According to PBE, AlAs has a mean electronic relative permittivity of 9.529, a long-wavelength refractive index (mean over directions) of 3.087 and a birefringence (extraordinary less ordinary index) of 0.000. As measured, it has an electronic permittivity of 8.5 and a refractive index of 3.178 (zincblende, 298 K, at band-gap photon energy). According to PBEsol, a (100) slab of Ta2W in Fmmm (d_slab = 4.8 Å) has a surface energy of 3.3 J/m2.